With transition-state theory on r²SCAN+rVV10, we obtain for the reaction Ru(chd)(CO)3 → C9H7O3Ru* + H* (by C-H scission; Ru(chd)(CO)3 = tricarbonyl(1,3-cyclohexadiene)ruthenium) at a full inhibitor layer of butanal (bound by butanal → C4H7O* + ½ H2; 3.8 per nm²), less one molecule per cell, on bare Ru(0001) surface (1.57 nm² surface unit cell, gas-phase pressure of 10 Pa) (remark: not checked against measurements; an unconfirmed saddle; the inhibitors move aside, over an unknown barrier; with estimated vibrations) an activation energy of the reaction from the adsorbed state, from the local Arrhenius slope at 250 °C of 0.45 eV, a log10 of the prefactor of the reaction from the adsorbed state in s⁻¹ at 250 °C of 13.1, a log k (base 10, k in s⁻¹) for the surface reaction from the adsorbed state at 250 °C of 8.8, a log10 of the back-reaction rate constant in s⁻¹ at 250 °C of -0.5 and a log10 of the reaction probability per surface collision at 250 °C of -4.7. Calculations on the gas-phase dissociative ionization e⁻ + Si(nBu)Cl2 → SiCl2 + nBu⁺ (rearranged) + 2 e⁻ with PBE0-D3(BJ)//ωB97X-D3(BJ) (remark: not checked against measurements) yield a minimum energy thermochemically required for the reaction at 0 K of 9.09 eV. With r²SCAN+rVV10, we obtain for CoCp(CO)2 adsorbed on α-cristobalite SiO2(101) with 2.4 OSiMe3 and 2.4 OH per nm² (non-dissociative adsorption, θ = 0.61 nm⁻²) (remark: one of several forms of this termination) a shortest non-bonded adsorbate Co to surface H distance of 2.91 Å, a largest Δd(Co-C) on adsorption of -0.045 Å and a largest Δd(C-C) on adsorption of -0.029 Å. With ωB97M-V//ωB97X-D3(BJ), we obtain for electron-impact ion-pair formation from gas-phase GaCl2(NSi2H6) giving GaCl(NSi2H6)⁺ and Cl⁻ (remark: not checked against measurements) a minimum energy thermochemically required for the reaction at 0 K of 7.98 eV. Calculations on Y-site B in Al3YN4 (Cm, monoclinic) (ordered alloy, chemical potentials referenced to the elemental phases) with DFT-HSE06 (remark: a hybrid suits this metal reservoir poorly; not checked against measurements) yield a formation energy (E_F = E_g/2) of 0.92 eV, a lowest-formation-energy charge state at midgap of 0.00 e, a charge-state +2 formation energy (E_F at the VB maximum) of -1.28 eV and a charge-state 0 formation energy (E_F at the VB maximum) of 0.92 eV. Calculations on the Ni adatom on Si-terminated fluorite NiSi2(111) (bulk-truncated surface, most stable termination) with RPBE + transition-state theory with r²SCAN vibrations (remark: the same calculation in r2SCAN missed its lab check on pure metals' adatoms; a lower path may exist; this ideal face wouldn't be stable in equilibrium) yield a log10 of the surface-defect hopping diffusivity in cm²/s at 300 °C of -13.7. Calculations on a surface Co atom (bonded to H and 9 Co, and to 2 B of the adsorbate; level with the adsorbate-free surface's top heavy atom) beside reacted B2H6 (split into B2H5 (on Co) and H (on Co)) on pristine Co(0001) (θ = 1.19 nm⁻²) with PBEsol ΔSCF on r²SCAN+rVV10 geometries (remark: its lab check passed, but had no case like this; other products may be lower; about the mean of a spin-split line) yield a Co 2p3/2 chemical shift referenced to the substrate's own Co 2p3/2 line of 0.06 eV. Calculations on the reaction N-H* + Mo(NMe2)4 → N-Mo(NMe2)3* + HNMe2 (Mo(NMe2)4 = tetrakis(dimethylamido)molybdenum) on a-Si3N4 with 4.3 NH2/nm² and 4.3 NH/nm² (1.16 nm² surface unit cell, gas-phase pressure of 10 Pa) with transition-state theory on optB88-vdW//r²SCAN+rVV10 (remark: r2SCAN+rVV10 missed its lab check on sticking probabilities; a structure isn't fully relaxed; its edge-sharing tetrahedra may be unusually reactive; one patch of a glass that a learned potential made; the adsorbed and transition states count from slightly different forms of the surface; the slab has a lower form) yield a log10 of the site-normalized net reaction rate in s⁻¹ at 150 °C, with competing channels neglected of 0.6, a log10 of the site-normalized net reaction rate in s⁻¹ at 250 °C, with competing channels neglected of -0.1, a log10 of the site-normalized net reaction rate in s⁻¹ at 350 °C, with competing channels neglected of -0.5 and a log10 of the site-normalized net reaction rate in s⁻¹ at 450 °C, with competing channels neglected of -0.8.